Calculations on Ti4N3S (P63/mmc, no. 194) with DFT (r2SCAN) yield a reflectivity (450 nm) of 50 %, a reflectivity (550 nm) of 72 %, a reflectivity (633 nm) of 76 % and a reflectivity (650 nm) of 76 %.
With r2SCAN+rVV10, we obtain for yttrium sulfide (Y2S3) (Ia-3, no. 206) an energy offset between the first and second valence bands of 0.00 eV.